Computed values

When Ag5F4I [I4/m] (with the lattice vectors of Ag5F4Br) is calculated with HSE06 hybrid DFT, the computed band gap is 1.46 eV.
When YScGaN3 [Imm2] (at 5 GPa) is calculated with GGA-PBEsol, the computed band gap is 0.83 eV.
When BaCaSr2Zn2Bi4 [Cm] (+3% biaxial strain parallel to (001)) is calculated with HSE06 hybrid DFT, the computed band gap is 0.25 eV.
We ran GGA-PBEsol on Cu2Ge2SSe3 [Cmmm] and found that its computed band gap is 0.00 eV.